Calculated properties

Within r2SCAN+U and HSE06, orthorhombic Ba1 Ni1 O5 Tm2 (space group Pnma, orthorhombic) is found to have a highest polar LO phonon frequency of 621 1/cm.
rhombohedral Al1 Bi1 Mg2 O6 (space group R3, rhombohedral) was studied in r2SCAN, where its highest polar LO phonon frequency equals 704 1/cm.
orthorhombic Cu1 K1 S4 Y2 (space group Cmcm, orthorhombic) was studied in r2SCAN, where its highest polar LO phonon frequency equals 341 1/cm.
monoclinic Fe2 O5 Pd1 (space group C2/c, monoclinic) was studied in r2SCAN+U and HSE06, where its highest polar LO phonon frequency equals 750 1/cm.
SiO2 (space group R-3) was studied in r2SCAN, where its highest polar LO phonon frequency equals 1236 1/cm.
Within r2SCAN, orthorhombic F5 Na2 Sb1 (space group P2_12_12_1, orthorhombic) is found to have a highest polar LO phonon frequency of 533 1/cm.
cubic CsClO4 was studied in r2SCAN, where its highest polar LO phonon frequency equals 1152 1/cm.
Within r2SCAN, ringwoodite (Mg2SiO4) is found to have a highest polar LO phonon frequency of 976 1/cm.